Calculated properties

Q: What does r²SCAN+D4 give for AlTa9Se19 (Cm)?
A: The volume is 31.2 Å³/atom.

Q: What does r2SCAN give for Cu2MgAl3PS5 (R3m)?
A: The volume is 18.7 Å³/atom.

Q: What does r2SCAN give for Na2ZnSnO4 (Pc)?
A: The volume is 14.5 Å³/atom.

Q: What does r2SCAN give for LiNi16Si24Te8 (P3m1)?
A: The volume is 15.8 Å³/atom.